First-principles data

Cd$_{5}$Hg$_{3}$Te$_{8}$ (space group Cm, no. 8), aluminum incorporated on the mercury sublattice (Al$_{Hg}$) (site 3 of 3), 1-in-9 replacement by DFT (r2SCAN) -> a 8.074 Å, b-axis length 4.644 Å, lattice parameter c 30.25 Å, average of the 4 shortest interatomic distances from the doping site 2.663 Å, ΔV$_{atom}$/V$_{atom}$ -0.064 %
Al2IrMo12Ni (space group No. 25), neutral N in an interstitial position, vs. pure elements, 32 atoms/cell by r2SCAN+SOC (remark: doubtful: it includes the strain energy of another functional's geometry) -> E$_{f}$ 0.72 eV
(010)-oriented TaIr$_{2}$ surface (space group Cmmm, no. 65), 12.0 Å slab by DFT (r2SCAN) -> density of states within about 0.2 eV of the Fermi energy 0.595 states/eV per atom
(11-20)-oriented Sr$_{2}$MgZn surface (space group R3m, no. 160), 4.7 Å slab by WC -> density of states within about 0.2 eV of the Fermi energy 0.770 states/eV per atom
BaPdNiZn (space group R3m, no. 160), calcium incorporated on the barium sublattice (Ca$_{Ba}$), 1-in-8 replacement by N12 -> density of states within about 0.4 eV of the Fermi energy 0.503 states/eV per atom
YSbS$_{3}$ (space group P2$_{1}$/m, no. 11), silicon incorporated on the antimony sublattice (Si$_{Sb}$), 1-in-6 replacement by hybrid DFT (HSE06) -> calculated largest energy gap near the Fermi level 1.233 eV, calculated ε(lowest unoccupied) − ε(highest occupied) 1.233 eV, total magnetic moment per cell 1 μ_B, highest spin moment of any atom 0.251 μ_B
LiAcSbH (space group P3m1, no. 156), neutral vacancy on the actinium sublattice (V$_{Ac}$), 32-site supercell by DFT (LDA) (remark: doubtful) -> total magnetic moment per cell 0.003 μ_B, highest spin moment of any atom 0.000 μ_B
SnSi3C2Ge2 (space group P3m1), neutral Sn vacancy (site 2 of 2), 48-atom cell by mBEEF -> density of states within about 0.4 eV of the Fermi energy 0.147 states/eV per atom